First-principles data

Within r²SCAN ΔSCF on r²SCAN+rVV10 geometries, a C atom (bonded to 3 H and O; C-O 1.48 Å) of intact adsorbed SiPh(OMe)3 on dried amorphous SiO<sub>2</sub> surface with strained, exposed Si and a free OH density of 1.4 nm⁻² (adsorbate coverage of 0.69 per nm²) (remark: its lab check passed, but had no case like this; one small patch, and a learned potential made the glass; the surface is metastable, as it has a lower form; at best metastable, as a reacted form is lower) is found to have an E<sub>B</sub>(C 1s) (adsorbate-free surface E<sub>vac</sub> = 0, calibrated to one experimental line) of 292.99 eV. A C atom (bonded to 2 H, C and Zn, and to Hf of the surface) of intact adsorbed ZnEt2 on bare monoclinic HfO2(001) (coverage 0.95 per nm²) was studied in HSE06 ΔSCF on r²SCAN+rVV10 geometries (remark: its lab check passed, but had no case like this; the surface is metastable, as it has a lower form), where its E<sub>B</sub>(C 1s) (adsorbate-free surface E<sub>vac</sub> = 0, calibrated to one experimental line) equals 289.40 eV. Within HSE06 ΔSCF on r²SCAN+rVV10 geometries, a C atom (bonded to 3 H and Al; C-Al 1.99 Å) of intact adsorbed AlMe2Cl on hydroxylated m-ZrO<sub>2</sub>(-111) at a bridging OH coverage of 4.5 nm⁻² (adsorbate coverage of 0.75 per nm²) (remark: its lab check passed, but had no case like this; partly dissociated, with a bond stretched by over 18%; a bond of the surface opens) is found to have an E<sub>B</sub>(C 1s) (adsorbate-free surface E<sub>vac</sub> = 0, calibrated to one experimental line) of 288.08 eV. Within PBEsol ΔSCF on r²SCAN+rVV10 geometries, a C atom (in a molecule with no bond to the surface; bonded to 3 H and Hf) of intact adsorbed Hf(MeCp)2Me(OMe) on hydroxylated α-Al2O3(0001), with 15.3 bridging OH per nm² (coverage 0.73 per nm²) (remark: its lab check passed, but had no case like this) is found to have an E<sub>B</sub>(C 1s) (adsorbate-free surface E<sub>vac</sub> = 0, calibrated to one experimental line) of 287.73 eV.